Computed values

At the r2SCAN+rVV10 level, antipolar orthorhombic (Pbca) ZrO2 with La on 12.5% of the cation sites and compensating vacancies on 3.12% of the O sites, with the dopants filling adjacent cation planes in turn, normal to the polar phase's c axis (stress-free, Zr28La4O62 cell) (remark: not checked against measurements; the antipolar phase is strongly distorted) shows an energy relative to the monoclinic phase of -37.6 meV per formula unit. According to r2SCAN+rVV10, antipolar o-HfO2 (Pbca) with Sn substituted at 37.5% of the cation sites (stress-free, one quasi-random Hf20Sn12O64 cell) (remark: not checked against measurements; the monoclinic phase is strongly distorted) has an energy relative to the monoclinic phase of 43.5 meV per formula unit. According to LDA, 12.5 cat.% Gd + 6.25 cat.% Ce co-doped tetragonal ZrO2 (P42/nmc) with compensating O vacancies on 3.12% of O sites (stress-free, one quasi-random Zr26Gd4Ce2O62 cell) (remark: the same calculation in r2SCAN+rVV10 missed its lab check) has an energy relative to the monoclinic phase of -67.0 meV per formula unit. At the LDA level, P42/nmc tetragonal ZrO2 containing 18.8% germanium on the metal sites (stress-free, one quasi-random Zr26Ge6O64 cell) (remark: the same calculation in r2SCAN+rVV10 missed its lab check; the monoclinic phase is strongly distorted) shows an energy relative to the monoclinic phase of -28.6 meV per formula unit. At the r2SCAN+rVV10 level, Hf0.5Zr0.5O2 in the orthorhombic Pbcn structure with 37.5% Sn substitution on the cation sublattice (stress-free, one quasi-random Sn12Hf10Zr10O64 cell) (remark: not checked against measurements; the monoclinic phase is strongly distorted) shows an energy relative to the monoclinic phase of -4.3 meV per formula unit. According to LDA, tetragonal (P42/nmc) HfO2 with Si on 12.5% of the cation sites, with the dopants clustered on neighbouring sites (stress-free, Hf28Si4O64 cell) (remark: the same calculation in r2SCAN+rVV10 missed its lab check; the monoclinic phase is strongly distorted; the tetragonal cell is distorted, and is tetragonal only on average) has an energy relative to the monoclinic phase of -1.8 meV per formula unit. At the LDA level, antipolar o-Hf0.5Zr0.5O2 (Pbca) with Ge substituted at 25% of the cation sites (stress-free, one quasi-random Hf12Zr12Ge8O64 cell) (remark: not checked against measurements; the monoclinic phase is strongly distorted) shows an energy relative to the monoclinic phase of 121.3 meV per formula unit. According to r2SCAN+rVV10, P42/nmc tetragonal Hf0.5Zr0.5O2 containing 37.5% titanium on the metal sites (stress-free, one quasi-random Ti12Hf10Zr10O64 cell) (remark: this method missed its lab check; the tetragonal cell is distorted, and is tetragonal only on average) has an energy relative to the monoclinic phase of 43.2 meV per formula unit. According to r2SCAN, tetragonal (P42/nmc) ZrO2 with Li on 6.25% of the cation sites and compensating vacancies on 4.69% of the O sites (stress-free, one quasi-random Zr30Li2O61 cell) (remark: the same calculation in r2SCAN+rVV10 missed its lab check; the tetragonal cell has distorted in this method) has an energy relative to the monoclinic phase of 11.2 meV per formula unit. According to r2SCAN, silicon-doped tetragonal ZrO2 (space group P42/nmc) with clustered, neighbouring dopants occupying 12.5% of the cation sites (stress-free, Zr28Si4O64 cell) (remark: the same calculation in r2SCAN+rVV10 missed its lab check; the monoclinic phase is strongly distorted; the tetragonal cell is distorted, and is tetragonal only on average) has an energy relative to the monoclinic phase of -22.3 meV per formula unit. According to r2SCAN+rVV10, ZrO2 in the orthorhombic Pbcn structure with 37.5% Sn substitution on the cation sublattice (stress-free, one quasi-random Zr20Sn12O64 cell) (remark: not checked against measurements; the monoclinic phase is strongly distorted) has an energy relative to the monoclinic phase of 9.3 meV per formula unit. According to r2SCAN+rVV10, antipolar o-HfO2 (Pbca) with C substituted at 12.5% of the cation sites (stress-free, one quasi-random Hf28C4O64 cell) (remark: not checked against measurements) has an energy relative to the monoclinic phase of 73.4 meV per formula unit. According to HSE06 on r2SCAN+rVV10 geometries, P42/nmc tetragonal ZrO2 containing 25% germanium on the metal sites (stress-free, one quasi-random Zr24Ge8O64 cell) (remark: the same calculation in r2SCAN+rVV10 missed its lab check; the monoclinic phase is strongly distorted; the tetragonal cell is distorted, and is tetragonal only on average) has an energy relative to the monoclinic phase of 0.3 meV per formula unit. According to r2SCAN, antipolar orthorhombic (Pbca) HfO2 with Si on 12.5% of the cation sites (stress-free, one quasi-random Hf28Si4O64 cell) (remark: not checked against measurements; the monoclinic phase is strongly distorted) has an energy relative to the monoclinic phase of 135.8 meV per formula unit. At the HSE06 on r2SCAN+rVV10 geometries level, antipolar o-ZrO2 (Pbca) with Si substituted at 12.5% of the cation sites (stress-free, one quasi-random Zr28Si4O64 cell) (remark: not checked against measurements; the monoclinic phase is strongly distorted; a more distorted form of the stress-free monoclinic phase is lower) shows an energy relative to the monoclinic phase of 103.2 meV per formula unit. According to r2SCAN+rVV10, P42/nmc tetragonal Hf0.5Zr0.5O2 containing 18.8% silicon on the metal sites (stress-free, one quasi-random Hf13Zr13Si6O64 cell) (remark: this method missed its lab check; the monoclinic phase is strongly distorted; the tetragonal cell is distorted, and is tetragonal only on average) has an energy relative to the monoclinic phase of -45.1 meV per formula unit. According to PBEsol, t-phase (P42/nmc) Hf0.5Zr0.5O2 with P dopants on 12.5% and compensating vacancies on 3.12% of the cation sublattice (stress-free, one quasi-random Zr14Hf13P4O64 cell) (remark: the same calculation in r2SCAN+rVV10 missed its lab check; the tetragonal cell is distorted, and is tetragonal only on average) has an energy relative to the monoclinic phase of -35.2 meV per formula unit. At the r2SCAN level, tetragonal Hf0.5Zr0.5O2:Al,P (P42/nmc, 9.38% Al and 9.38% P relative to all cations) (stress-free, one quasi-random Hf13Zr13Al3P3O64 cell) (remark: the same calculation in r2SCAN+rVV10 missed its lab check; the tetragonal cell is distorted, and is tetragonal only on average) shows an energy relative to the monoclinic phase of -63.4 meV per formula unit. According to PBEsol, tetragonal (P42/nmc) ZrO2 with Ge on 12.5% of the cation sites (stress-free, one quasi-random Zr28Ge4O64 cell) (remark: the same calculation in r2SCAN+rVV10 missed its lab check; the monoclinic phase is strongly distorted; the tetragonal cell is distorted, and is tetragonal only on average) has an energy relative to the monoclinic phase of 0.0 meV per formula unit. At the LDA level, antipolar o-HfO2 (Pbca) with Ge substituted at 25% of the cation sites (stress-free, one quasi-random Hf24Ge8O64 cell) (remark: not checked against measurements; the monoclinic phase is strongly distorted) shows an energy relative to the monoclinic phase of 117.9 meV per formula unit. According to HSE06 on r2SCAN+rVV10 geometries, antipolar orthorhombic (Pbca) HfO2 with Ti on 37.5% of the cation sites (stress-free, one quasi-random Hf20Ti12O64 cell) (remark: not checked against measurements) has an energy relative to the monoclinic phase of 103.3 meV per formula unit. According to r2SCAN, P42/nmc tetragonal HfO2 containing 18.8% germanium on the metal sites (stress-free, one quasi-random Hf26Ge6O64 cell) (remark: the same calculation in r2SCAN+rVV10 missed its lab check; the monoclinic phase is strongly distorted; the tetragonal cell is distorted, and is tetragonal only on average) has an energy relative to the monoclinic phase of 21.4 meV per formula unit. According to r2SCAN+rVV10, t-phase (P42/nmc) HfO2 with P dopants on 12.5% and compensating vacancies on 3.12% of the cation sublattice (stress-free, one quasi-random Hf27P4O64 cell) (remark: this method missed its lab check; the tetragonal cell is distorted, and is tetragonal only on average) has an energy relative to the monoclinic phase of -6.0 meV per formula unit.